At the r²SCAN level, the Va$_\text{O}$[0] defect (2-fold site) in monoclinic Mg$_{2}$O$_{7}$V$_{2}$ (space group C2/m, No. 12) (33-atom cell, μ$_{i}$ = μ$_{i}$(pure element)) shows a formation energy of 3.52 eV.